Simulation summary

Task: estimate the HSE06 result for Al2CeIn6Pd2 (C2/m) (remark: doubtful: it includes the strain energy of another functional's geometry).
Answer: formation enthalpy -0.56 eV atom⁻¹